Calculated properties

r²SCAN run on wurtzite BeO (P63mc), Ir on Be's site finished: nearest-neighbour distance dNN of Ir (neighbour: Be), charge -5 = 2.17 Å, Δr(Ir) from the lattice site, q = -5 = 0.05 Å